DFT results

Within r²SCAN+U+rVV10, MnCuI4 (space group I-4, no. 82) is found to have an average Bader volume of Cu of 15.7 Å3, an average Bader volume of Mn of 16.0 Å3 and an average Bader volume of I of 44.8 Å3. Within r2SCAN meta-GGA, Ti4CuN3 (space group P63/mmc, no. 194) is found to have a L* value of 82, an a* value of 2, a b* coordinate in CIELAB colour space of 8 and a CIELAB chroma of 8.